Computed values

Crystal, Case, Method, Remark, Result
one Sn atom on free-standing monolayer h-BN with a four-atom hole (one B and its three neighbours), at its deepest site, r2SCAN+rVV10, -, distance from the sheet's mid-plane 1.88 Å; Bader charge of Sn 0.38 e; Hirshfeld moment of Sn 0.00 μB; net spin moment 0 μB; shortest Sn-B distance 2.28 Å
single Au atom on suspended graphene with one C vacancy and N substituted at all 3 rim sites, TS for passing through the sheet, r2SCAN+rVV10, -, distance from the sheet's mid-plane 1.16 Å; Bader charge of Au 0.53 e; Hirshfeld moment of Au 0.00 μB; net spin moment 0 μB; shortest Au-N distance 1.90 Å; deformation energy of the sheet 4.86 eV
"one Zn atom on free-standing monolayer 1T-SnS2 with two S vacancies, one in each face and as close as they can be", where it lands, r2SCAN+rVV10, this method missed its lab check, distance from the sheet's mid-plane 1.29 Å
one Ir atom on substrate-free monolayer 1H-MoS2 with one vacant Mo site, most stable binding configuration, r2SCAN+rVV10, -, distance from the sheet's mid-plane 0.00 Å; Bader charge of Ir 0.42 e; Hirshfeld moment of Ir 0.18 μB; net spin moment 1 μB; shortest Ir-S distance 2.34 Å; shortest Ir-Mo distance 2.94 Å
one Sb atom on free-standing pristine graphene, where it lands, r2SCAN+rVV10, this method missed its lab check, distance from the sheet's mid-plane 3.62 Å
single Ir atom on free-standing ML 1H-NbS2 with one empty S column, at its landing site, rev-vdW-DF2, the same calculation in r2SCAN+rVV10 missed its lab check, distance from the sheet's mid-plane 1.20 Å
single Y atom on freestanding pristine monolayer 1H-TaS2, TS for passing through the sheet, rev-vdW-DF2, -, distance from the sheet's mid-plane 0.27 Å; Bader charge of Y 1.75 e; Hirshfeld moment of Y 0.00 μB; net spin moment 0 μB; shortest Y-S distance 2.56 Å; shortest Y-Ta distance 3.18 Å
"one Ir atom on free-standing monolayer 1T-PtSe2 with two Se vacancies, one in each face and as close as they can be", at the transition state for passing through, r2SCAN+rVV10, -, distance from the sheet's mid-plane 0.89 Å; Bader charge of Ir 0.03 e; Hirshfeld moment of Ir 0.49 μB; net spin moment 1 μB; shortest Ir-Pt distance 2.39 Å; shortest Ir-Se distance 2.60 Å
single W atom on freestanding pristine monolayer 1H-WSe2, most stable binding configuration, r2SCAN+rVV10, a lower state that displaces an atom of the sheet isn't counted, distance from the sheet's mid-plane 0.00 Å; Bader charge of W 0.96 e; Hirshfeld moment of W 0.00 μB; net spin moment 0 μB; shortest W-Se distance 2.49 Å; shortest W-W distance 2.54 Å
isolated Co atom on substrate-free 1T-TiS2 single layer with a cross-layer S vacancy pair on nearest-neighbour top and bottom sites, TS for passing through the sheet, r2SCAN+rVV10, -, distance from the sheet's mid-plane 1.12 Å; Bader charge of Co 0.36 e; shortest Co-S distance 2.20 Å; shortest Co-Ti distance 2.57 Å; deformation energy of the sheet 0.44 eV
"pristine monolayer hexagonal BN (h-BN), free-standing, with a single hafnium atom on it", at its landing site, r2SCAN+rVV10, this method missed its lab check, distance from the sheet's mid-plane 2.11 Å
one K atom on free-standing pristine monolayer 1H-MoS2, where it lands, r2SCAN+rVV10, this method missed its lab check, distance from the sheet's mid-plane 4.03 Å
In adatom on free-standing 1H-phase MoS2 monolayer with three missing S columns about a single ring, most stable binding configuration, r2SCAN+rVV10, -, distance from the sheet's mid-plane 2.41 Å; Bader charge of In 0.34 e; Hirshfeld moment of In 0.52 μB; net spin moment 1 μB; shortest In-Mo distance 2.85 Å
Ag adatom on suspended single-layer 1H-MoS2 with a single Nb_Mo substitution, at its landing site, r2SCAN+rVV10, this method missed its lab check, distance from the sheet's mid-plane 3.23 Å
isolated W atom on substrate-free 1T-HfS2 single layer with a cross-layer S vacancy pair on nearest-neighbour top and bottom sites, TS for passing through the sheet, r2SCAN+rVV10, -, distance from the sheet's mid-plane 1.06 Å; Bader charge of W -0.37 e; shortest W-S distance 2.48 Å; shortest W-Hf distance 2.49 Å; deformation energy of the sheet 1.42 eV
one Cr atom on free-standing monolayer graphene with a V2 defect singly H-terminated at all 4 rim sites, TS for passing through the sheet, r2SCAN+rVV10, -, distance from the sheet's mid-plane 1.07 Å; Bader charge of Cr 1.01 e; Hirshfeld moment of Cr 3.72 μB; net spin moment 4 μB; shortest Cr-H distance 1.89 Å; shortest Cr-C distance 2.02 Å
one Na atom on free-standing monolayer h-BN with a divacancy, where it lands, r2SCAN+rVV10, this method missed its lab check, distance from the sheet's mid-plane 1.72 Å
"Ir single atom on pristine 2D hexagonal bilayer SiO2, free-standing", most stable binding configuration, r2SCAN+rVV10, -, distance from the sheet's mid-plane 2.37 Å; Bader charge of Ir -0.22 e; Hirshfeld moment of Ir 0.84 μB; net spin moment 1 μB; shortest Ir-O distance 2.00 Å; shortest Ir-Si distance 2.35 Å
one Hf atom on free-standing monolayer graphene with a V2 defect singly H-terminated at all 4 rim sites, TS for passing through the sheet, r2SCAN+rVV10, -, distance from the sheet's mid-plane 0.27 Å; Bader charge of Hf 1.80 e; Hirshfeld moment of Hf 0.00 μB; net spin moment 0 μB; shortest Hf-C distance 2.07 Å; shortest Hf-H distance 2.11 Å
"one Y atom on free-standing monolayer 1H-MoS2 with a 21.8° tilt boundary of pentagons and heptagons, with Mo-Mo bonds", at the transition state for passing through, r2SCAN+rVV10, -, distance from the sheet's mid-plane 0.68 Å; Bader charge of Y 1.53 e; Hirshfeld moment of Y 0.00 μB; net spin moment 1 μB; shortest Y-S distance 2.53 Å; shortest Y-Mo distance 2.63 Å
one Ir atom on free-standing graphene with a single C vacancy under 2% biaxial tensile strain, TS for passing through the sheet, r2SCAN+rVV10, the saddle is unconfirmed, distance from the sheet's mid-plane 0.00 Å; Bader charge of Ir 0.39 e; Hirshfeld moment of Ir 0.00 μB; net spin moment 0 μB; shortest Ir-C distance 1.77 Å; deformation energy of the sheet 1.33 eV
single Pb adatom on suspended graphene with a Stone–Wales (55-77) defect, at its landing site, r2SCAN+rVV10, this method missed its lab check, distance from the sheet's mid-plane 2.48 Å
"lone Mg atom on a free-standing graphene membrane with a divacancy, 4 of its perimeter carbon atoms being replaced by N", at its landing site, r2SCAN+rVV10, this method missed its lab check, distance from the sheet's mid-plane 0.05 Å
single Cu adatom on free-standing monolayer h-BN with one B monovacancy under 4% biaxial tensile strain, at its landing site, r2SCAN+rVV10, this method missed its lab check, distance from the sheet's mid-plane 0.61 Å